Calculated properties

Q: What does HISS give for a C dangling bond back-bonded to three Si atoms near the interface of SiO<sub>2</sub> on the polar faces of 4H-SiC (model 3) (0.7 Å into the 4H-SiC from interface 2, the C face, (000-1), of 4H-SiC against SiO2, total charge +1, reaction: C-H → bare C + H in a nearby bond) (remark: one path at one site in one model; the bonds that change differ from those named; the same calculation in HSE06 missed its lab check)?
A: The energy of the initial state relative to the neutral passivated site alone and a hole at the valence edge of 4H-SiC is 0.05 eV and the energy of the transition state relative to the neutral passivated site alone and a hole at the valence edge of 4H-SiC is 3.17 eV.